DFT results

Within a learned potential, on a structure that the potential relaxed and DFT didn't, rhombohedral K8B48P14Te3 (R-3m) is found to have a volume by a learned potential, on a structure that it relaxed and DFT didn't of 15.07 Å³ per atom, a formation energy by a learned potential, on a structure that it relaxed and DFT didn't of -0.402 eV per atom and an energy above rivals by a learned potential, on a structure that it relaxed and DFT didn't of 61 meV per atom.
orthorhombic WBr2Cl2 (Cmmm) was studied in r2SCAN+U+rVV10, where its largest atomic moment equals 1.24 μB, its magnetisation equals 0.00 T and its lead of parallel spins over the best other order equals -26 meV per magnetic atom.
Within r²SCAN, tetragonal ScRhGa5 (P4/mmm) is found to have a formation energy of -0.6 eV per atom.
tetragonal Bi2CoFeO6 (P4mm) was studied in r2SCANh, where its calculated least direct gap equals 2.76 eV and its density equals 7.99 g/cm³.